{"formula": "bare monoclinic HfO2(-111)", "case": "F atom (bonded to N; one of 3 alike) of intact adsorbed NF3, coverage 0.76 per nm²", "xc": "PBEsol ΔSCF on r2SCAN+rVV10 geometries", "remark": "its lab check passed, but had no case like this; at best metastable, as a reacted form is lower; less sure, as electrons probably drifted into a level that the hole pulls down", "F 1s BE (vs. E_vac of the adsorbate-free surface, one-point calibration to experiment) [eV]": 693.77}
{"formula": "hydroxylated anatase TiO2(001) surface (4.7 terminal OH/nm²)", "case": "F atom (bonded to 2 Ti of the surface) of reacted NF3 (split into NO (with O from the slab, with no bond to the surface) and 3 × F (on Ti)), adsorption density 0.78 nm⁻²", "xc": "PBEsol ΔSCF on r2SCAN+rVV10 geometries", "remark": "its lab check passed, but had no case like this; the real surface's full reconstruction is left out; other products may be lower", "F 1s BE (vs. E_vac of the adsorbate-free surface, one-point calibration to experiment) [eV]": 690.38}
{"formula": "AlN(0001) surface with three F atoms per four surface Al atoms", "case": "F atom (bonded to 2 Al of the surface) of reacted CF2 (split into C (on Al and N) and 2 × F (on Al)), adsorption density 1.00 nm⁻²", "xc": "r2SCAN ΔSCF on r2SCAN+rVV10 geometries", "remark": "its lab check passed, but had no case like this; the slab has an unscreened polarization field; the slab's own field lowers the top's lines by roughly 0.55 eV against the substrate's; other products may be lower", "F 1s BE (vs. E_vac of the adsorbate-free surface, one-point calibration to experiment) [eV]": 693.98}
{"formula": "fully F-covered Si(111) (one terminal F per top Si)", "case": "surface F atom (bonded to Al of the adsorbate; level with the adsorbate-free surface's top heavy atom) beside reacted AlMe2Cl (turned into C2H6AlClF (with F from the slab, on Si)), adsorption density 0.87 nm⁻²", "xc": "HSE06 ΔSCF on r2SCAN+rVV10 geometries", "remark": "its lab check passed, but had no case like this; an idealized termination; other products may be lower", "F 1s BE (vs. E_vac of the adsorbate-free surface, one-point calibration to experiment) [eV]": 690.76}
{"formula": "hydroxylated hexagonal La2O3(0001), with 10.0 OH per nm²", "case": "F atom (in F5W; bonded to W, and to 2 La of the surface) of the adsorbed product of the step O-H* + WF6 → O-WF5* + HF, coverage 0.83 per nm²", "xc": "HSE06 ΔSCF on r2SCAN+rVV10 geometries", "remark": "its lab check passed, but had no case like this; one of several forms of this termination; the surface is metastable, as it has a lower form; the product may have lower forms; a little less sure, as it converged slowly", "F 1s BE (vs. E_vac of the adsorbate-free surface, one-point calibration to experiment) [eV]": 687.85}